Simulation summary

According to AM05, hexagonal CrPt3 (P63/mmc, no. 194) (udud magnetic order) (remark: doubtful) has an E − E(FM start) of 9.564 meV per Cr atom.
According to DFT (LDA), tetragonal RuCoCuAl (P4mm, no. 99) has a DOS near E_F (about ±0.2 eV) of 1.240 states/eV per atom, a Fermi-surface average of v_F of 2.508 10⁵ m/s, a spin polarization near the Fermi level of -35.53 % and a largest on-site spin moment of 1.009 μ_B.
At the DFT-r2SCAN level, orthorhombic Zr6MoCu (Pmmm, no. 47) shows an elastic Debye temperature θ_D of 296.8 K.
At the DFT-PBEsol level, tetragonal WMn2Ge (P4/mmm, no. 123) shows a DOS near E_F (about ±0.2 eV) of 0.445 states/eV per atom and a Fermi-surface average of v_F of 3.445 10⁵ m/s.